Simulation summary

| formula | space group | case | method | result |
|---|---|---|---|---|
| LuAl3C3 | P6_3/mmc, hexagonal | - | DFT-r2SCAN | cell volume per atom 12 Å^3/atom |
| GaB2N2P | P3m1 | at 16 GPa | DFT-PBEsol | a 2.933 Å; c lattice constant 7.286 Å; volumetric mass density 4.599 g cm⁻³; mean distance to the closest neighbouring atom 1.711 Å; distance from nitrogen to the closest atom in its first coordination shell 1.531 Å; maximum first-shell bond length around nitrogen 1.915 Å |